| formula | space group | method | theoretical energy band gap [eV] | observed |
|---|---|---|---|---|
| zinc-blende ZnS | F-43m | GLLB-SC | 3.65 | band gap = 3.6 eV (sphalerite, at Γ) |